Simulation summary

CmPd$_3$ (space group Pm$\bar{3}$m, no. 221) was studied in DFT-r2SCAN (remark: not the ground state), where its calculated E$_{gap}$ equals 0.00 eV. HfIr$_2$In (space group I4/mmm, no. 139) was studied in MS-PBEl, where its DOS within ~0.2 eV of E$_F$ equals 0.219 states/eV per atom and its average v$_F$ equals 8.902 10⁵ m/s.